First-principles data

| Crystal | Method | Remark | Static dielectric constant |
|---|---|---|---|
| glassy Ge25Te40Se35 | r2SCAN | a learned potential made the glass | 15.0 |
| glassy 37In2O3–35.6GeO2–27.4WO3 (mol%) | r2SCAN | a learned potential made the glass | 13.0 |
| glassy 80HfO2-17.4SiO2-2.6Al2O3 (mol%) | r2SCAN | a learned potential made the glass | 14.8 |
| amorphous Si58B42 oxide | r2SCAN | a learned potential made the glass | 3.74 |
| glassy 79.3SiO2–7.3B2O3–4.5Al2O3–8.9TiO2 (mol%) | r2SCAN | a learned potential made the glass | 4.30 |
| glassy Si0.61Mg0.39O0.98N0.42 | r2SCAN | a learned potential made the glass | 7.90 |
| glassy 64.1SiO2–16.7K2O–11.5Na2O–7.7MgO (mol%) | r2SCAN | a learned potential made the glass | 6.53 |
| amorphous Si65Na30B5 oxide | r2SCAN | a learned potential made the glass | 5.58 |
| glassy 83SiO2–17Al2O3 (mol%) | r2SCAN | a learned potential made the glass | 4.61 |
| glassy 72ZnO–15WO3–13SiO2 (mol%) | r2SCAN | a learned potential made the glass | 12.8 |
| glassy Si0.52Al0.29Y0.19O0.88N0.587 | r2SCAN | a learned potential made the glass | 9.49 |
| amorphous Zr51Ti32Hf17 oxide | r2SCAN | a learned potential made the glass | 22.4 |
| glassy Sb40Se36Te24 | r2SCAN | a learned potential made the glass | 38.4 |
| glassy 36Al2O3–24Y2O3–40SiO2 (mol%) | r2SCAN | a learned potential made the glass | 9.48 |
| glassy Hf0.5Lu0.38Al0.12O0.7N0.7 | r2SCAN | a learned potential made the glass | 20.5 |
| amorphous Si-B-O-N (cation ratio Si:B = 55:45, N/(N+O) = 0.1) | r2SCAN | a learned potential made the glass | 3.99 |
| amorphous Sb20Se74S6 | r2SCAN | a learned potential made the glass | 15.6 |
| glassy Ge20Ga12Te43S25 | r2SCAN | a learned potential made the glass | 19.6 |
| glassy H50C30Si14O6 (2.098 g/cm3) | r2SCAN | a learned potential made the glass | 5.24 |
| glassy 95.8TiO2-4.2Bi2O3 (mol%) | r2SCAN | a learned potential made the glass | 34.7 |
| glassy Hf0.75Lu0.16Al0.09O0.75N0.75 | r2SCAN | a learned potential made the glass | 24.0 |
| amorphous Zn69W20Ge6Ga5 oxide | r2SCAN | a learned potential made the glass | 13.9 |
| glassy Si0.6Al0.4O0.938N0.575 | r2SCAN | a learned potential made the glass | 7.58 |
| amorphous Ge19Ag15S66 | r2SCAN | a learned potential made the glass | 9.05 |
| glassy 70B2O3–30Na2O (mol%) | r2SCAN | a learned potential made the glass | 5.38 |
| glassy Si21Te79 | r2SCAN | a learned potential made the glass | 19.3 |
| glassy As46Sb24Te25Se5 | r2SCAN | a learned potential made the glass | 29.8 |
| glassy 68.4SiO2–19.7K2O–6.6B2O3–5.3P2O5 (mol%) | r2SCAN | a learned potential made the glass | 5.47 |
| glassy Si0.69B0.31O0.601N0.83 | r2SCAN | a learned potential made the glass | 5.92 |
| glassy 24Ga2O3–44.2ZnO–26WO3–5.8In2O3 (mol%) | r2SCAN | a learned potential made the glass | 12.1 |
| glassy Ge28Te52S20 | r2SCAN | a learned potential made the glass | 20.9 |
| glassy Si0.94Zr0.06O0.669N0.887 | r2SCAN | a learned potential made the glass | 7.25 |